{"compound": "eta-carbide-type Ti3Zn3O", "method": "r2SCAN meta-GGA", "highest phonon frequency ω_max [cm-1]": 497, "phonon band centre [cm-1]": 232, "first-moment Debye temperature [K]": 445, "largest gap in the phonon spectrum [cm-1]": 145, "ZPE [meV per atom]": 43.2, "constant-volume specific heat capacity at 298 K [kJ/(kg K)]": 0.436}
{"compound": "CrBON", "space_group": "Pmc21", "method": "r2SCAN meta-GGA", "highest phonon frequency ω_max [cm-1]": 1190, "highest long-wavelength LO phonon frequency ωLO [cm-1]": 1166, "phonon band centre [cm-1]": 546, "first-moment Debye temperature [K]": 1047, "largest gap in the phonon spectrum [cm-1]": 19, "ZPE [meV per atom]": 101.5}
{"compound": "Ba5O(PO4)3", "space_group": "P6_3/m", "method": "r2SCAN meta-GGA", "highest phonon frequency ω_max [cm-1]": 1074, "phonon band centre [cm-1]": 388, "first-moment Debye temperature [K]": 745, "largest gap in the phonon spectrum [cm-1]": 343, "ZPE [meV per atom]": 72.2, "constant-volume specific heat capacity at 298 K [kJ/(kg K)]": 0.388}
{"compound": "AgCrTiS4", "space_group": "I2_12_12_1", "method": "r2SCAN meta-GGA", "remark": "may be too low, without LO-TO splitting", "highest phonon frequency ω_max [cm-1]": 394}
{"compound": "K2Te2O5", "space_group": "P21/c", "method": "r2SCAN meta-GGA", "highest phonon frequency ω_max [cm-1]": 787, "highest long-wavelength LO phonon frequency ωLO [cm-1]": 787, "phonon band centre [cm-1]": 282, "first-moment Debye temperature [K]": 540, "largest gap in the phonon spectrum [cm-1]": 124, "ZPE [meV per atom]": 52.4}
{"compound": "V3AlC", "space_group": "Cmcm", "method": "r2SCAN meta-GGA", "highest phonon frequency ω_max [cm-1]": 733, "phonon band centre [cm-1]": 341, "first-moment Debye temperature [K]": 654, "largest gap in the phonon spectrum [cm-1]": 178, "ZPE [meV per atom]": 63.4, "constant-volume specific heat capacity at 298 K [kJ/(kg K)]": 0.511}
{"compound": "AuGe2S2", "space_group": "C2/m", "method": "r²SCAN+rVV10", "highest phonon frequency ω_max [cm-1]": 411}
{"compound": "NiP", "space_group": "Pbca", "method": "r2SCAN meta-GGA", "highest phonon frequency ω_max [cm-1]": 394, "phonon band centre [cm-1]": 254, "first-moment Debye temperature [K]": 487, "largest gap in the phonon spectrum [cm-1]": 25, "ZPE [meV per atom]": 47.2, "constant-volume specific heat capacity at 298 K [kJ/(kg K)]": 0.486}